InMoO₄F in C2/m, No. 12, As_{O} (site 3 of 3), 1 in every 16 substituted by DFT (LDA) (remark: doubtful: it includes the strain energy of another functional's geometry) => energy of substitution 5.35 eV
MgTi₅N₆ in C2/m, No. 12 by DFT-PBEsol => lowest optical phonon frequency at Γ (imaginary shown as negative) 201.4 cm^-1
In2GaAs2Sb in P-3m1, Ge substituting for Ga, 1 in 4 by r²SCAN+rVV10 => D(E) averaged from about 0.4 eV below to about 0.4 eV above EF 0.439 states/eV per atom
VMn2As in Fm-3m, (110) surface, 12.0 Å film by DFT-PBEsol (remark: doubtful) => D(E) averaged from about 0.2 eV below to about 0.2 eV above EF 0.677 states/eV per atom, spin polarization near EF -37.00 %, largest local magnetic moment (spin contribution) 1.426 μ_B
WRu₃Si₂ in P4/mmm, No. 123, Nᵢ×, 24-atom supercell, referenced to the pure elements by DFT-PBEsol (remark: doubtful) => E_f -0.66 eV
CaRhNiSi2 in I-4m2, neutral Si vacancy, 25-atom cell by DFT-r2SCAN => mean radial displacement of the defect's first coordination shell (positive outward) 0.082 Å, greatest distance moved by any host atom 0.184 Å
Au3Ag2In in P-6m2, (11-20) surface, 7.4 Å film by DFT-HSE06 => vacuum work function 4.43 eV
Cd2HgMg2S4Se in Imm2 by DFT-r2SCAN => D(E) averaged from about 0.4 eV below to about 0.4 eV above EF 0.123 states/eV per atom